DFT results

1. RhCl(PF3)2 adsorbed on Rh(111) already carrying 3.8 NH adsorbates per square nanometre, surface cell area 1.57 nm²: optB88-vdW//rev-vdW-DF2 (remark: the same calculation in rev-vdW-DF2 missed its lab check on clean surfaces; it may split as it lands) adsorption energy (negative if bound) -3.43 eV, change in adsorption energy from the clean surface (positive if weaker) -0.04 eV
2. adsorbed H2O on Ru(10-15) with preadsorbed O at 8.9 atoms/nm², surface cell area 1.35 nm²: rev-vdW-DF2 (remark: this method missed its lab check on clean surfaces; the layer rearranges into a higher form than its reference, and a lower one may exist; the search may have missed a lower arrangement of the layer) adsorption energy (negative if bound) -0.97 eV, change in adsorption energy from the clean surface (positive if weaker) -0.14 eV
3. atomic Cl adsorbed on InP(100)-(2×2), ending in P dimers with one H each, coverage of 0.72 × 10¹⁴ cm⁻²: RPBE-D3//r2SCAN+rVV10 (remark: not checked against measurements; a self-trapped state could be lower; the gap nearly closes, so it's sensitive to the cell and method) adsorption energy (negative if bound) -2.30 eV, adsorption energy (against half a free Cl2 molecule) -1.01 eV
4. SiCl4 adsorbed on bare β-Si3N4(0001), coverage 0.67 per nm², intact: ωB97M-V//r2SCAN+rVV10 (remark: not checked against measurements; the surface is metastable, as it has a lower form; at best metastable, as a reacted form is lower in r2SCAN+rVV10) adsorption energy (negative if bound) -2.96 eV